[r²SCAN+U] MnNiMg₆O₈ [P4/mmm, #123]: electron effective mass = 3.20 m₀
[DFT-r2SCAN] ZrGeO₄ (zirconium orthogermanate) [I4₁/amd, #141]: electron effective mass = 0.74 m₀
[r²SCAN+rVV10] C₁₈H₈S₆ [P2₁/c, #14]: electron effective mass = 4.30 m₀
[r²SCAN+rVV10] Ba8RhAs3Br4 [R-3m]: electron effective mass = 1.20 m₀
[r²SCAN+rVV10] Ba6N3H2Cl [P-3m1]: electron effective mass = 0.80 m₀
[DFT-r2SCAN] Ag2HgIrF8 [P2/m]: electron effective mass = 40.00 m₀
[r²SCAN+U] MnZnSi₄O₁₀ [P4/ncc, #130]: electron effective mass = 0.56 m₀
[r²SCAN+rVV10] InCd₂AgS₄ [Cm, #8]: electron effective mass = 0.15 m₀
[r²SCAN+rVV10] K₃Rb₅H₈ [R3̄m, #166]: electron effective mass = 0.53 m₀
[r²SCAN+rVV10] C₁₁H₉N₃ [P1̄, #2]: electron effective mass = 7.10 m₀
[r²SCAN+U] Sr₂ZnNi₂P₄O₁₆ [P1, #1]: electron effective mass = 9.70 m₀
[DFT-r2SCAN] YCd3P3 [P63/mmc]: electron effective mass = 0.66 m₀